## tetragonal ZnPt<sub>2</sub>Y<sub>3</sub> (P4/mmm, No. 123)
DFT-PBEsol results
cell volume per atom: 21 Å3/atom

## Al6PAs2Sb3 (P3m1), +1.5% biaxial strain in the (0001) plane
M05 results
calculated VBM–CBM gap: 1.5 eV

## tetragonal La<sub>2</sub>PTe (P4/mmm, No. 123), same cell size and shape as La<sub>2</sub>AsTe
DFT-PBEsol results
near-Fermi-level density of states (DOS, window half-width ≈ 0.2 eV): 0.408 states/eV per atom
average v<sub>F</sub>: 6.396 10⁵ m/s
direction-averaged Drude plasma frequency: 3.967 eV
free-carrier plasma energy in the ab plane: 4.003 eV
intraband plasma energy for polarisation parallel to the c axis: 3.894 eV
directionally averaged resistivity–mean free path product: 21.13 10⁻¹⁶ Ω m²

## rhombohedral NiCoIn<sub>2</sub>Sb<sub>2</sub> (R3m, No. 160), under biaxial strain of +1% in the (10-10) plane, other dimensions fixed
DFT-r2SCAN results
remark: without LO-TO splitting
highest-frequency Γ mode without LO–TO splitting: 186 cm-1

## tetragonal Al<sub>3</sub>PTe<sub>2</sub> (I4/mmm, No. 139)
DFT-PBEsol results
near-Fermi-level density of states (DOS, window half-width ≈ 0.2 eV): 0.288 states/eV per atom
elastic stiffness constant C<sub>11</sub>: 134.8 GPa
elastic stiffness constant C<sub>12</sub>: 34.81 GPa
elastic stiffness constant C<sub>13</sub>: 47.01 GPa
elastic stiffness constant C<sub>33</sub>: 19.45 GPa
elastic stiffness constant C<sub>44</sub>: 12.83 GPa

## tetragonal CdAu<sub>2</sub>GeTe<sub>4</sub> (I-42m, No. 121)
LAK results
remark: doubtful: it includes the strain energy of another functional's geometry
ΔH<sub>f</sub>: -0.2 eV per atom

## TiPtNiZn (I-4m2)
vdW-DF-cx results
average v<sub>F</sub>: 1.763 10⁵ m/s

## L12 Al<sub>3</sub>Zr (Pm-3m, No. 221), same cell size and shape as ZrPt<sub>3</sub>
PET-OMat-S (machine-learned potential) results
remark: without LO-TO splitting
highest-frequency Γ mode without LO–TO splitting: 338 cm-1

## hexagonal Hf<sub>2</sub>CP (P6<sub>3</sub>/mmc, No. 194)
DFT-HSE06 results
cell volume per atom: 15 Å3/atom

## monoclinic WOBr<sub>3</sub> (C2/m, No. 12), uniaxial [100] strain of +2%, laterally clamped
rVV10 results
lowest optical phonon frequency at Γ (imaginary shown as negative): 30.12 cm-1

## BeCd3TeS3 (R3m), on the lattice of BeHg3TeS3
HSE12 results
lowest optical phonon frequency at Γ (imaginary shown as negative): 49.73 cm-1

## tetragonal In<sub>2</sub>TaTi<sub>3</sub> (P4/mmm, No. 123), at 7.5 gigapascals
DFT-PBEsol results
lowest optical phonon frequency at Γ (imaginary shown as negative): 104.8 cm-1